DFT results

HSE06 predicts that a vacant O site with 2 additional H near the a-HfO<sub>2</sub>/a-SiO<sub>2</sub> interface (model #2) (1.0 Å deep in a-HfO<sub>2</sub>, measured from interface 1) (remark: one site in one model; the passivant doesn't stay bonded at the defect; a nearby site is lower; a lower state of another sort isn't counted; this method missed its lab check) has a transition level above valence band of amorphous HfO2 (+4/+2) of 2.79 eV.